crystal	system	theory	final length of the Si-In bond formed in the reaction [Å]	final length of the Si-P bond formed in the reaction [Å]
clean (110) surface of InP	reaction Si2H6(g) → SiH3* + SiH3* (dissociative adsorption; SiH3 goes to the In atom and SiH3 to the P atom) at two top atoms that face each other across a trough (bare In and bare P), cell area 1.47 nm²	r2SCAN+rVV10	2.60	2.24